KTlI2 (R-3m, rhombohedral), at 6 GPa
functional: GLLB-SC
calculated smallest valence-to-conduction band gap at the same k-point: 4.501 eV

Cd6BeTe7 (R3m, rhombohedral)
functional: PBEsol
calculated smallest valence-to-conduction band gap at the same k-point: 0.760 eV